r2SCAN run on GaAl3O6 (R3), Sn substituting for Ga, 1 in 4 finished: total spin moment per cell = 1 Bohr magnetons, largest single-site spin moment (m_max) = 0.150 Bohr magnetons
rSCAN run on orthorhombic Si6CGe5 (Pmm2), Sb substituting for Si (site 2 of 4), substitution level 1/12 (remark: doubtful) finished: total spin moment per cell = 0.424 Bohr magnetons, largest single-site spin moment (m_max) = 0.085 Bohr magnetons
PBEsol run on ordered Bi2S0.5Se2.5, Pb substituting for Bi (site 2 of 4) in a sheet, substitution level 1/8 (remark: doubtful: the moment doesn't fit the electron count, so bands are partly filled on this k-mesh) finished: total spin moment per cell = 0.777 Bohr magnetons, largest single-site spin moment (m_max) = 0.098 Bohr magnetons
PBEsol+D3(BJ) run on trigonal ordered Cd0.25Zn0.75O (P3m1), N substituting for O (site 1 of 4), 25% N-doped (remark: doubtful) finished: total spin moment per cell = 0.263 Bohr magnetons, largest single-site spin moment (m_max) = 0.174 Bohr magnetons